Calculated properties

Q: What does r²SCAN give for the 12 non-hydroxyl O atoms (those within 4 Å of the defect) at interstitial H (charge +1; as a hydroxyl; nearest metals Ga at 2.6 Å, Zn at 2.6 Å, Ga at 2.6 Å, Ga at 2.9 Å and Ga at 3.3 Å) in a-In–Ga–Zn–O with cation ratio In:Ga:Zn = 2:3:1 (remark: not checked against measurements; a learned potential made the glass; without the cell's charged background, about 0.2 eV higher per unit of positive charge)?
A: The mean initial-state O 1s binding-energy shift (relative to the same atoms without the defect) is 0.25 eV.